Calculated properties

| Formula | Space group | Method | Remark | Magnetic moment per atom [μ_B/atom] |
|---|---|---|---|---|
| dysprosium nickel germanide (DyNiGe$_{3}$) | Cmmm | DFT (r2SCAN) | 4f moments left out | 0.0 |
| ScPt intermetallic | Cmcm | DFT (r2SCAN) | - | 0.0 |